Relaxed structures from a DFT study of the reaction SiHCl3* → SiHCl2* + Cl* on Ni-terminated δ-Ni2Si(100) (axes b < a < c) precovered with 2.9 PF3 per nm²

They can include metastable forms and reference structures, such as a clean host or a free molecule. Learned potentials proposed many of the starting structures, and made any amorphous part.

A slab (F9Ni48P3Si24), relaxed in rev-vdW-DF2 with the first 32 atoms held:
84
Lattice="10.2355 0 0 -0.551 10.2207 0 0 0 22.5" pbc="T T F"
Ni 0.311 1.679 6
Ni 7.85 4.234 6
Ni 5.154 6.789 6
Ni 2.457 9.344 6
Ni 4.737 0.949 6.646
Ni 2.041 3.504 6.646
Ni 9.58 6.059 6.646
Ni 6.883 8.614 6.646
Si 9.008 0.055 6.872
Si 6.311 2.61 6.872
Si 3.615 5.165 6.872
Si 0.918 7.72 6.872
Si 2.542 1.332 7.232
Si -0.155 3.887 7.232
Si 7.384 6.443 7.232
Si 4.687 8.998 7.232
Ni 8.507 2.226 7.459
Ni 5.81 4.782 7.459
Ni 3.114 7.337 7.459
Ni 0.417 9.892 7.459
Ni 6.777 0.401 8.104
Ni 4.081 2.956 8.104
Ni 1.384 5.511 8.104
Ni 8.923 8.067 8.104
Ni 0.762 2.154 8.508
Ni 8.3 4.709 8.508
Ni 5.604 7.264 8.508
Ni 2.907 9.819 8.508
Ni 9.268 0.329 9.154
Ni 6.571 2.884 9.154
Ni 3.874 5.439 9.154
Ni 1.178 7.994 9.154
Si 4.994 1.236 9.317
Si 2.302 3.776 9.34
Si 9.844 6.33 9.323
Si 7.154 8.891 9.314
Si 8.744 2.479 9.719
Si 6.037 5.013 9.795
Si 3.353 7.585 9.785
Si 0.625 10.13 9.807
Ni 2.762 1.57 9.92
Ni 0.083 4.13 9.911
Ni 7.613 6.678 9.909
Ni 4.953 9.277 9.891
Ni 4.474 3.41 10.536
Ni 1.816 5.941 10.528
Ni 9.335 8.47 10.571
Ni 7.279 0.943 10.711
Ni 0.205 1.7 11.089
Ni 7.879 4.16 11.066
Ni 5.198 6.832 11.052
Ni 2.489 9.378 11.051
Ni 4.72 0.927 11.528
Ni 9.525 6.006 11.536
Ni 6.886 8.603 11.527
Ni 2.005 3.44 11.565
Si 6.243 2.533 12.22
Si -0.177 3.843 12.209
Ni 5.777 4.753 12.221
Si 7.363 6.424 12.233
Ni 3.081 7.29 12.227
Si 0.844 7.633 12.166
Si 4.66 8.957 12.158
Ni 0.384 9.858 12.228
Si 8.926 0 12.269
Si 2.515 1.295 12.25
Si 3.533 5.068 12.277
Ni 8.478 2.237 12.71
Ni 4.045 2.894 12.889
Ni 1.331 5.457 12.857
Ni 6.671 0.291 13.032
Ni 8.899 8.023 12.966
P 8.578 2.79 14.721
P 9.146 7.868 15.022
P 5.644 10.073 15.015
F 8.948 4.276 15.131
F 5.106 8.623 15.349
F 7.29 2.692 15.636
F 0.034 6.892 15.561
F 5.039 0.67 15.712
F 9.596 2.041 15.66
F 7.965 7.366 15.941
F 9.556 9.142 15.856
F 6.717 10.153 16.173
